Calculated properties

OH-terminated α-cristobalite SiO2(101) bearing 4.9 single Si–OH groups per square nanometer, Hf atom (in H2HfI2N; bonded to N and 2 I, and to 2 O of the surface) of the adsorbed product of the step O-HfI3* + NH3 → O-HfI2(NH2)* + HI (earlier: HfI4 binds at O-H and loses I as HI), adsorption density 0.61 nm⁻² | r2SCAN on r2SCAN+rVV10 geometries (remark: the product may have lower forms) | Bader charge of Hf (ground state) 2.35 e | Bader charge of Hf (with the core hole, counting its charge) 2.29 e | adsorbate's gain of Bader electrons with the core hole (which overstates the charge transfer) 0.27
monoclinic hafnium dioxide, point defect Mg_Hf, μ_tot(q = +2) = 2 μB, μ_tot(q = +1) = 1 μB | DD-r2SCAN (remark: the same atoms are lower as another defect; the host also self-traps holes; such values missed their lab check) | vertical photoionization energy (hole release from charge +2) 1.99 eV
C at the asymmetric 35.4° grain boundary (1 -4 1)/(-11 -4 5) (Σ27) in bcc Mo, lowest arrangement found, 1.58 solute atoms per nm² | PBEsol + Landauer transport (remark: the same calculation in r2SCAN missed its lab check on pure metals' clean boundaries; the solute changed the boundary's structure) | specific resistance added to the clean boundary's 0.026 fΩ m² | specific resistance 0.934 fΩ m² | mean electron reflection probability (incident from the (1 -4 1) grain) 54.4 % | mean electron reflection probability (incident from the (-11 -4 5) grain) 53.7 % | Landauer conductance per area 0.5787 ×10¹⁵ S/m²
β-Si3N4(0001) surface bearing 6.0 OH and 6.0 NH per square nanometer, ordered monolayer of the silanetriol C11H26O3Si (O-H* + R-Si(OH)3 → O-Si(OH)2R* + H2O, R = undecyl), coverage 2 molecules nm⁻², 1 per surface cell | r2SCAN+rVV10 on rev-vdW-DF2 geometries (remark: not checked against measurements; the silanes aren't cross-linked) | reaction energy per molecule (from the uncoated surface and the gas, negative if favourable) -1.47 eV
diamond cubic elemental silicon, point defect Rh_Si, μ_tot(q = +1) = 0 μB, μ_tot(q = 0) = 1 μB | DFT-HSE06 (remark: from an extrapolated curve; such barriers missed their lab check, and real ones can be far lower) | classical capture barrier from the configuration-coordinate curves (electron capture at charge +1) 0.26 eV
bare RuAl(110), surface Ru atom (bonded to 6 Al and 4 Ru, and to Br of the adsorbate; 0.1 Å above the adsorbate-free surface's top heavy atom; one of 4 alike) beside reacted Br2 (split into 2 × Br (on Ru)), coverage 1.00 per nm² | r2SCAN ΔSCF on r2SCAN+rVV10 geometries (remark: its lab check passed, but had no case like this; other products may be lower) | core-level Ru 3d5/2 binding-energy shift (relative to the substrate's own line) 0.08 eV | initial-state part of the Ru 3d5/2 shift (relative to the substrate's own line) 0.20 eV | final-state (screening) part of the Ru 3d5/2 shift (relative to the substrate's own line) -0.12 eV
a single Mo adatom on one layer of pseudomorphic Ir on Ru(0001) | r2SCAN+rVV10 (remark: this method missed its lab check on metal adatoms; the added element's arrangement is assumed) | adsorption energy from the free atom (negative if bound) -4.751 eV
gas-phase dissociative electron attachment e⁻ + AlBr3(NCMe) → AlBr2(NCMe)⁻ (as loosely held pieces) + Br, NCMe: acetonitrile | ωB97M-V//ωB97X-D3(BJ) (remark: not checked against measurements) | thermochemical threshold energy at 0 K 2.28 eV